[DFT-PBE] GaInN2 in #156, neutral interstitial H, biaxial ε∥ = -1%, (0001) plane in the ordered lattice's basis, cell size 36 atoms, μi at pure-element values: E_form = 1.10 eV